formula, symmetry, system, method, remark, result
Rb2CdSe2O6, "R-3m, rhombohedral", "Sb on the Se site, 1 in 6", r2SCAN+rVV10, -, net spin moment of the cell 1 μB; largest spin moment on one atom 0.181 μB
(11-20)-oriented KNCO surface, "R3m, rhombohedral", 10.4 Å film, DFT-r2SCAN, -, surface energy 0.19 J/m2
Ti-Ir-Co compound TiIrCo4, "F-43m, cubic", -, BEEF-vdW, doubtful: it includes the strain energy of another functional's geometry, formation energy -0.20 eV/atom
Mg-Pt-Ag compound Mg6PtAg2, "P-3m1, trigonal", "(10-11) slab, 14.7 Å film", r2SCAN+SOC, -, density of states within about 0.2 eV of the Fermi level 0.381 states/eV per atom